Calculated properties

| formula | case | theory | remark | result |
|---|---|---|---|---|
| pristine platinum (111) surface | one impact of a neutral 6.8 eV Xe atom, incident axis tilted 30° from the surface normal, two top-layer Pt atoms 1.34 and 1.09 Å off axis, slab T = 0 K | r2SCAN molecular dynamics | one trajectory, not a mean | E_kin of the remaining atoms at the final time step (414 fs) 1.26 eV; final potential energy gain after 414 fs 1.47 eV; accumulated damping loss E_damp to the surrounding solid at the last time step (t = 414 fs) 0.66 eV |
| bare monoclinic HfO2(-111) | one impact of a neutral 5 eV F atom, incident along the normal, on a line that passes 0.80 Å from O 1.2 Å below the top and 1.59 Å from Hf 1.2 Å below the top, slab at 0 K | r2SCAN molecular dynamics | the total energy wasn't well conserved; one trajectory, not a mean | E_kin of the remaining atoms at the final time step (252 fs) 4.32 eV; final potential energy gain after 252 fs -0.26 eV; accumulated damping loss E_damp to the surrounding solid at the last time step (t = 252 fs) 1.09 eV |